* otherwise Cl-covered Si(001)-2×1, reaction SnCl2(g) → SnCl2* (addition to dangling bonds; the Sn atom bridges the two sites) at the two atoms of one dimer (bare Si and bare Si), 2.36 nm² cell: r2SCAN+rVV10 (remark: its k-points omit Γ, so the gap may be too wide) highest occupied level of the slab relative to the vacuum level before the reaction -6.06 eV, E_LUMO − E_vac of the slab before reaction -4.90 eV
* amorphous Si3N4 with surface concentrations [F] = 4.3 nm⁻² and [NH] = 4.3 nm⁻², etch step (*N)3SiF + COF2(g) → (*N)2SiF2 + *N(COF) (COF2 breaking the Si-N back bond), Si site with initial bond lengths Si-F 1.58 Å and Si-N 1.73, 1.77, 1.80 Å, breaking the 1.77 Å bond, 1.16 nm² cell: r2SCAN+rVV10 (remark: one patch of a glass that a learned potential made; one site of one small amorphous model; the surface is metastable, as it has a lower form) highest occupied level of the slab relative to the vacuum level before reaction -6.24 eV, vacuum-aligned LUMO level of the starting slab -2.20 eV, transition-state shift in the cell's outward dipole moment, referenced to the surface before the step -0.15 e Å, TS Hirshfeld charge (reacting N atom) -0.22 e